Hf3Ge2 [No. 127], (100)-oriented surface, thickness t = 7.1 Å
functional: rVV10
vacuum work function: 4.14 eV

SrBaF2Cl2 [No. 74]
functional: PBE
ρ: 4.120 g/cc
mean distance to the closest neighbouring atom: 2.768 Å
a: 6.088 Å
lattice parameter b: 6.140 Å
c-axis lattice parameter: 14.40 Å
average distance d_avg from Ba to the 4 nearest atoms: 2.693 Å

CaC2-type lanthanum carbide, (001)-oriented surface, thickness t = 13.1 Å
functional: LDA
remark: doubtful: it includes the strain energy of another functional's geometry
surface energy σ: 1.05 J/m^2

Ga4In4As3P5 [No. 38]
functional: r2SCAN
ρ: 4.867 g/cc
mean distance to the closest neighbouring atom: 2.444 Å
a: 4.063 Å
lattice parameter b: 16.28 Å
c-axis lattice parameter: 11.53 Å
average distance d_avg from As to the 4 nearest atoms: 2.512 Å

Ga4CdAs4Se [No. 8], Zn substituting for Ga (site 2 of 4), 1 out of 12
functional: SCAN
remark: doubtful: it includes the strain energy of another functional's geometry
energy of substitution: 0.73 eV

Ta2Nb4AsP5 [Imm2], Zr substituting for Nb (site 4 of 4), 12.5% Zr
functional: TPSS
remark: doubtful
cell spin magnetic moment: 0.000 μ_B
largest single-site spin moment (m_max): 0.000 μ_B

A15 PbNb3, Bi substituting for Pb, 1 out of 8
functional: r2SCAN
remark: doubtful
density of states within about 0.4 eV of the Fermi energy: 0.907 states/eV per atom

Ag2Sr, (110) thin film, t ≈ 8 Å, outermost Ag atoms replaced with Zn
functional: PBE
vacuum work function: 3.13 eV

WSSe [No. 160], atomically thin sheet, 1L
functional: PBE+D3(BJ)
harmonic mean of the directional hole effective masses: 0.470 m_e

L10 AuPd
functional: r2SCAN
Drude ħω_p (rms average over x, y and z): 6.726 eV
intraband plasma frequency ωp (E ∥ ab): 6.919 eV
unscreened plasma frequency along c: 6.324 eV
(ρλ)_avg over directions: 9.362 10⁻¹⁶ Ω m²
ρ0λ within the basal plane: 8.390 10⁻¹⁶ Ω m²
c-axis resistivity scaling figure of merit (ρ0λ): 12.18 10⁻¹⁶ Ω m²

CsBrF [No. 139], (110)-oriented surface, thickness t = 6.1 Å
functional: LDA
electron affinity χ: 3.13 eV

ordered Ga0.5Al0.5As [No. 8]
functional: PBE
calculated bandgap energy: 1.18 eV